Computed values

## MnNi2 (P21/m)
SevenNet-0 (machine-learned potential) results
ΔH_f: -0.10 eV/atom

## Ag8ZrHf (C2/m)
PET-MAD-S 1.6 (machine-learned potential) results
ΔH_f: -0.01 eV/atom